Computed values

Cu6BiS6 (space group Cm, monoclinic) was studied in r2SCAN, where its E_f equals -0.25 eV atom⁻¹.
Co6Fe6Y2P7 (space group P-6, hexagonal) was studied in r2SCAN, where its E_f equals -0.66 eV atom⁻¹.